Nb3Te4(11-20) surface (space group No. 176)
functional: r2SCAN+rVV10
surface formation energy: 0.80 J m⁻²

NH4CrCl3 (space group No. 9)
functional: HSE06+D3
net magnetic moment μ: 0.00 μB per atom